First-principles data

r²SCAN predicts that Cs2LaI3Br2 (space group Cmcm) has a density of 4.53 g cm⁻³, an energy above the convex hull of competing phases of 92 meV atom⁻¹ and an E_coh per atom of 3.35 eV per atom. r2SCAN+rVV10 gives F4InLi (space group Pbcn, orthorhombic) a density of 4.82 g cm⁻³ and an E_coh per atom of 4.29 eV per atom. GGA-PBEsol gives LaPd3Be (space group Pm-3m) a density of 9.12 g cm⁻³ and a density of states at the Fermi level of 0.86 per eV per atom. r²SCAN gives CdKNaO2 (space group C2/c, monoclinic) a density of 4.00 g cm⁻³, an energy above the convex hull of competing phases of 1 meV atom⁻¹ and an E_coh per atom of 3.06 eV per atom. r2SCAN+rVV10 gives Cl3LiMg (space group R-3, rhombohedral) a density of 2.32 g cm⁻³, an energy above the convex hull of competing phases of 9 meV atom⁻¹ and an E_coh per atom of 3.65 eV per atom. r²SCAN predicts that Be2Pt3Sr (space group P6/mmm, hexagonal) has a density of 12.27 g cm⁻³, an energy above the convex hull of competing phases of -48 meV atom⁻¹, an E_coh per atom of 5.30 eV per atom and a density of states at the Fermi level of 0.29 per eV per atom. GGA-PBEsol predicts that MgBeSi (space group P-6m2) has a density of 2.23 g cm⁻³ and a density of states at the Fermi level of 0.24 per eV per atom. r2SCAN+rVV10 predicts that half-Heusler AsLiZn (space group F-43m, cubic) has a density of 4.81 g cm⁻³, an energy above the convex hull of competing phases of -123 meV atom⁻¹ and an E_coh per atom of 2.73 eV per atom. In experiments on it, the density is 4.58 g/cm³ (zincblende). r²SCAN gives CaSiB5 (space group P4mm) a density of 2.41 g cm⁻³, an energy above the convex hull of competing phases of 252 meV atom⁻¹, an E_coh per atom of 5.56 eV per atom and a density of states at the Fermi level of 0.16 per eV per atom. r²SCAN predicts that F3NaPb (space group R3c, rhombohedral) has a density of 6.04 g cm⁻³, an energy above the convex hull of competing phases of 19 meV atom⁻¹ and an E_coh per atom of 4.00 eV per atom. r²SCAN gives inverse perovskite AlCSc3 a density of 3.16 g cm⁻³, an energy above the convex hull of competing phases of -144 meV atom⁻¹ and a density of states at the Fermi level of 0.09 per eV per atom. r²SCAN gives Cu4KTe5 (space group Immm, orthorhombic) a density of 5.61 g cm⁻³, an energy above the convex hull of competing phases of 21 meV atom⁻¹, an E_coh per atom of 3.05 eV per atom and a density of states at the Fermi level of 0.29 per eV per atom. optB86b-vdW gives CdF2I2K2 (space group I4/mmm, tetragonal) a density of 4.31 g cm⁻³ and an energy above the convex hull of competing phases of -5 meV atom⁻¹. GGA-PBE gives Sb4Sn3Sr (space group Pm-3m, cubic) a density of 6.07 g cm⁻³, an energy above the convex hull of competing phases of 194 meV atom⁻¹, an E_coh per atom of 2.83 eV per atom and a density of states at the Fermi level of 0.78 per eV per atom. r2SCAN+rVV10 predicts that gamma-Cl2Pd (space group P21/c, monoclinic) has a density of 4.53 g cm⁻³ and an E_coh per atom of 3.07 eV per atom. Experiment gives Cl2Pd (phase not stated) a cohesive energy of 2.83 eV per atom (heats of formation). Experiment gives Cl2Pd (rhombic, Pnnm) a density of 4 g/cm³. r²SCAN gives Ni2P3S (space group Pm, monoclinic) a density of 4.76 g cm⁻³, an energy above the convex hull of competing phases of 34 meV atom⁻¹, an E_coh per atom of 4.15 eV per atom and a density of states at the Fermi level of 0.42 per eV per atom. r²SCAN gives AuH3Mg3Pd2 (space group P-4m2, tetragonal) a density of 7.24 g cm⁻³, an E_coh per atom of 3.05 eV per atom and a density of states at the Fermi level of 0.153 per eV per atom. r2SCAN+rVV10 predicts that B2O13Si5 (space group C2, monoclinic) has a density of 2.23 g cm⁻³ and an E_coh per atom of 6.58 eV per atom. r²SCAN predicts that H2Mo3Ti2 (space group I4/mmm, tetragonal) has a density of 7.65 g cm⁻³, an energy above the convex hull of competing phases of 64 meV atom⁻¹, an E_coh per atom of 4.67 eV per atom and a density of states at the Fermi level of 0.50 per eV per atom. rev-vdW-DF2 predicts that LiBrO3·H2O (space group Cm, monoclinic) has a density of 2.84 g cm⁻³. r²SCAN predicts that HgO2Si (space group Fd-3m, cubic) has a density of 8.00 g cm⁻³ and an energy above the convex hull of competing phases of 239 meV atom⁻¹. r²SCAN predicts that Li2PbSiO4 (space group Pmn21) has a density of 5.52 g cm⁻³ and an E_coh per atom of 5.09 eV per atom. r2SCAN+rVV10 gives SeTl2 (space group I422, tetragonal) a density of 8.92 g cm⁻³, an energy above the convex hull of competing phases of 13 meV atom⁻¹, an E_coh per atom of 2.88 eV per atom and a density of states at the Fermi level of 0.02 per eV per atom. In experiments on SeTl2 (phase not stated), the density is 9.05 g/cm³ (298 K) and the cohesive energy is 2.37 eV per atom (heats of formation). r²SCAN gives MoNaNbO6 (space group P1, triclinic) a density of 4.41 g cm⁻³ and an E_coh per atom of 5.78 eV per atom.